Task: estimate the ωB97X-D3(BJ) result for gaseous ZnMe(nBu)⁺ (doublet, cation of: butyl(methyl)zinc).
Answer: min. Zn-C distance (centre to ligand) 1.949 Å, maximum Zn–C distance (central atom to ligand) 2.190 Å and ∠C–Zn–C 151 deg